DFT results

GGA-PBEsol predicts that intermetallic SrCuBi (P-6m2) has an elastic constant C13 of 16.54 GPa, an elastic constant C33 of 72.12 GPa, an elastic constant C44 of 21.30 GPa, a polycrystalline Poisson's ratio ν (Hill average) of 0.257, a longitudinal sound velocity vl (polycrystalline) of 3.391 km s⁻¹ and a vt (polycrystal) of 1.940 km s⁻¹.
r²SCAN gives intermetallic Y2HgAl (P4/mmm) an elastic constant C13 of 60.73 GPa, an elastic constant C33 of 93.36 GPa, an elastic constant C44 of 54.79 GPa, a polycrystalline Poisson's ratio ν (Hill average) of 0.282, a longitudinal sound velocity vl (polycrystalline) of 4.122 km s⁻¹ and a vt (polycrystal) of 2.270 km s⁻¹.
r²SCAN predicts that the francium magnesium phosphide Fr4MgP2 (R-3m) has an elastic constant C13 of 6.35 GPa, an elastic constant C33 of 28.10 GPa, an elastic constant C44 of 3.51 GPa, a polycrystalline Poisson's ratio ν (Hill average) of 0.323, a longitudinal sound velocity vl (polycrystalline) of 1.988 km s⁻¹ and a vt (polycrystal) of 1.017 km s⁻¹.
r²SCAN gives ordered W0.5Mo0.5Ru (P4/mmm) an elastic constant C13 of 246.6 GPa, an elastic constant C33 of 446.6 GPa, an elastic constant C44 of 154.4 GPa, a polycrystalline Poisson's ratio ν (Hill average) of 0.316, a longitudinal sound velocity vl (polycrystalline) of 5.978 km s⁻¹ and a vt (polycrystal) of 3.098 km s⁻¹.
GGA-PBEsol predicts that Ga2Al4P5As (P3m1) has an elastic constant C13 of 42.98 GPa, an elastic constant C33 of 164.8 GPa, an elastic constant C44 of 41.00 GPa, an optical transition energy (median) of 4.453 eV, a polycrystalline Poisson's ratio ν (Hill average) of 0.264 and a theoretical Vickers hardness (Hv, empirical model) of 7.060 GPa.
GGA-PBEsol gives CdCrRh2 (P4/mmm) an elastic constant C13 of 151.9 GPa, an elastic constant C33 of 292.8 GPa, an elastic constant C44 of 104.2 GPa, a polycrystalline Poisson's ratio ν (Hill average) of 0.299, a longitudinal sound velocity vl (polycrystalline) of 5.535 km s⁻¹ and a vt (polycrystal) of 2.962 km s⁻¹.
r²SCAN predicts that In2CS (I-42d) has an elastic constant C13 of 70.39 GPa, an elastic constant C33 of 116.8 GPa, an elastic constant C44 of 56.41 GPa, a polycrystalline Poisson's ratio ν (Hill average) of 0.301, a longitudinal sound velocity vl (polycrystalline) of 5.052 km s⁻¹ and a vt (polycrystal) of 2.695 km s⁻¹.
optPBE-vdW predicts that the magnesium aluminum lead oxide MgAl2PbO6 (R3) has an elastic constant C13 of 80.41 GPa, an elastic constant C33 of 258.8 GPa, an elastic constant C44 of 85.42 GPa, a polycrystalline Poisson's ratio ν (Hill average) of 0.258, a longitudinal sound velocity vl (polycrystalline) of 6.898 km s⁻¹ and a vt (polycrystal) of 3.939 km s⁻¹.
LDA predicts that the strontium lithium antimonide SrLiSb (P6_3/mmc) has an elastic constant C13 of 23.34 GPa, an elastic constant C33 of 52.82 GPa, an elastic constant C44 of 34.61 GPa, a polycrystalline Poisson's ratio ν (Hill average) of 0.183, a longitudinal sound velocity vl (polycrystalline) of 4.227 km s⁻¹ and a vt (polycrystal) of 2.633 km s⁻¹.
r²SCAN predicts that the lanthanum lutetium oxide LaLuO3 (P3m1) has an elastic constant C13 of 88.39 GPa, an elastic constant C33 of 154.4 GPa, an elastic constant C44 of 74.09 GPa, a polycrystalline Poisson's ratio ν (Hill average) of 0.384, a longitudinal sound velocity vl (polycrystalline) of 4.703 km s⁻¹ and a vt (polycrystal) of 2.044 km s⁻¹.
r2SCAN+D3(BJ) predicts that CdSe (R-3m) has an elastic constant C13 of 12.09 GPa, an elastic constant C33 of 29.26 GPa, an elastic constant C44 of 8.79 GPa and a polycrystalline Poisson's ratio ν (Hill average) of 0.317. Measurements on CdSe (P63mc) find a Poisson's ratio of 0.37.
WC gives the lithium silver chloride Li3AgCl4 (R3m) an elastic constant C13 of 24.44 GPa, an elastic constant C33 of 45.66 GPa, an elastic constant C44 of 3.57 GPa, a polycrystalline Poisson's ratio ν (Hill average) of 0.426, a longitudinal sound velocity vl (polycrystalline) of 3.576 km s⁻¹ and a vt (polycrystal) of 1.281 km s⁻¹.